{"compound": "Gd2Co3Si5", "space_group": "Ibam, #72", "system": "155Gd Mössbauer effect", "method": "DFT-r2SCAN", "Gd isomer shift relative to the SmPd3 source [mm/s]": 0.52, "gadolinium nuclear quadrupole coupling e²Qq [mm/s]": 1.54, "electric field gradient V_zz at Gd [×10²¹ V/m²]": 3.51, "electric field gradient asymmetry η at the gadolinium nucleus": 0.12}
{"compound": "Sc4InSiN2", "space_group": "P-6m2, #187", "method": "DFT-r2SCAN", "remark": "metallic, and in good metals electrons carry most of the heat", "bulk/shear modulus ratio": 1.44, "v_l [km/s]": 7.14, "transverse acoustic velocity [km/s]": 4.29, "average sound velocity [km/s]": 4.75, "Debye temperature θ_D [K]": 560, "glass limit of κ_lat [W/mK]": 1.4}
{"compound": "La5PtIn2", "space_group": "Pbam", "method": "DFT-r2SCAN", "cell volume per atom [Å^3/atom]": 32.6}
{"compound": "SrPbCdCl6", "space_group": "P4_2nm, #102", "method": "r²SCAN+rVV10", "occupied Cl 3p band center relative to the valence band maximum [eV]": -1.63}
{"compound": "YBiPuO2", "space_group": "I4mm, #107", "method": "DFT-r2SCAN", "Y-4d N(E_F) per eV per Y atom": 0.097, "Bi-6s N(E_F) per eV per Bi atom": 0.017, "Bi-6p N(E_F) per eV per Bi atom": 0.54, "Pu-6d N(E_F) per eV per Pu atom": 0.12, "Pu-5f N(E_F) per eV per Pu atom": 1.72, "O-2p N(E_F) per eV per O atom": 0.041}
{"compound": "ZnInGeAs3", "space_group": "Cm, #8", "method": "r²SCAN+rVV10", "bulk modulus B_0 [GPa]": 67}
{"compound": "KCmSiS4", "space_group": "P2_1, #4", "method": "r²SCAN+rVV10", "energy separation to the next valence band of the same spin [eV]": 0.05}
{"compound": "CuMg2O3", "space_group": "Immm, #71", "method": "DFT-r2SCAN", "T_MFA [K]": 442, "Curie–Weiss θ [K]": -366, "bandwidth of the spin-wave dispersion [meV]": 331, "spin-wave velocity along the fastest direction [km/s]": 190, "lowest spin-wave speed c_min [km/s]": 6.4}
{"compound": "CaZn3O4", "space_group": "Cm, #8", "method": "DFT-r2SCAN", "electron band mass [m_e]": 0.27}
{"compound": "SrTiN2", "space_group": "P4/nmm, #129", "method": "DFT-r2SCAN", "electron band mass [m_e]": 0.34}
{"compound": "Na5Al(PO4)2F2", "space_group": "P-3, #147", "method": "DFT-r2SCAN", "electron band mass [m_e]": 0.53}
{"compound": "Eu2ZnN2", "space_group": "I4/mmm, #139", "method": "DFT-r2SCAN", "J_s [T]": 1.93, "spin polarization P at the Fermi energy [%]": 92}